First-principles data

ScZn2SbO6 (R3), +3.6% [0001] uniaxial strain by MVS -> calculated band gap E_g 3.5 eV
Ag2GaSn (P4/mmm) by SCAN+rVV10 -> D(E) averaged from about 0.2 eV below to about 0.2 eV above E_F 0.296 states/eV per atom, average Fermi velocity 12.42 10⁵ m/s
BaTiO3 (R-3), fixed BaZrO3 cell by DFT (PBEsol) -> calculated lowest direct bandgap 3.502 eV [experiment: unstrained BaTiO3 (P4mm): smallest direct gap 3.05 eV (298 K, optical absorption)]
ScW2Al4 (I4/mmm) by WC -> ΔH_f -0.3 eV per atom